DFT results

Calculations on the Sc_Hf–H_i complex in monoclinic hafnium dioxide (charge +1, spin 1/2, about C1 symmetry) with DD-PBE0 on HSE06 geometries yield a net spin on all the H atoms of 0.00 electrons, a net spin on all the Hf atoms of -0.03 electrons, a net spin on all the O atoms of 1.04 electrons and a net spin on all the Sc atoms of -0.01 electrons.